{"formula": "Ti3PbC(210) surface", "sg": "No. 221", "xc": "LDA", "surface energy [J/m2]": 2.26}